{"formula": "α-tin", "sg": "Fd-3m", "experiment": "formation enthalpy -0.5 kcal/mol, or -0.0217 eV/atom (gray, 298 K)", "xc": "r²SCAN+rVV10", "enthalpy of formation [eV atom⁻¹]": 0.00}
{"formula": "GaSnBi", "sg": "I4mm", "xc": "r²SCAN+rVV10, with independent particles", "imaginary part of the film's refractive index at 193 nm": 2.09, "refractive index n of the film at 193 nm": 0.31, "absorber thickness for OD = 3 at λ = 193 nm [nm]": 57}